Computed values

compound & symmetry & method & result \\
\hline
ThAgRbS$_{3}$ & Cmcm & r²SCAN+rVV10 & electron m* (∥ a) 0.88 mₑ; effective mass of electrons along the crystallographic b axis 1.5 mₑ; effective electron mass in the c direction 3.4 mₑ \\
TaAgF$_{6}$ & P-31c & DFT-r2SCAN & occupation n_4d per Ag atom 10; silver 4d band centre (filled states only, valence band top at zero) -0.49 eV; occupation n_5d per Ta atom 2.0; tantalum 5d band centre (filled states only, valence band top at zero) -5.77 eV; occupation n_2p per F atom 5.5; fluorine 2p band centre (filled states only, valence band top at zero) -4.35 eV \\